At the DFT (LDA) level, Ti3W in Cmmm shows a density of states within about 0.2 eV of the Fermi energy of 1.802 states/eV per atom and an average v_F of 2.433 10⁵ m/s. At the DFT (LDA) level, PbMo3 in Pm-3n shows a density of states within about 0.2 eV of the Fermi energy of 0.634 states/eV per atom.